1. cubic yttrium(III) oxide, antimony replacing yttrium, on the Y site with 6 O neighbours at a mean 2.28 Å, net spin 0 μB at charge -2 and 1 μB at charge -3: HISS (remark: it has rearranged away from the named sites; one charge is never the lowest (negative U); one vibration describes it poorly; such values missed their lab check) Huang–Rhys S of the final charge state -2 after a vertical transition at the geometry of charge state -3 99, 1D effective phonon energy ħΩ, charge -2, -2/-3 CCD 19 meV, 1D effective phonon energy ħΩ, charge -3, -2/-3 CCD 18 meV
2. ferroelectric orthorhombic hafnium dioxide, nitrogen replacing oxygen, on the O site with 4 Hf neighbours at a mean 2.18 Å, net spin 0 μB at charge +7 and 1 μB at charge +6: HISS (remark: it has rearranged away from the named sites; a lower electronic state was found; one charge is never the lowest (negative U); an unsure charge correction; one vibration describes it poorly; a lower structure may be missing; such values missed their lab check) Huang–Rhys S of the final charge state +7 after a vertical transition at the geometry of charge state +6 54, 1D effective phonon energy ħΩ, charge +7, +7/+6 CCD 57 meV, Huang–Rhys S of the final charge state +6 after a vertical transition at the geometry of charge state +7 160, 1D effective phonon energy ħΩ, charge +6, +7/+6 CCD 25 meV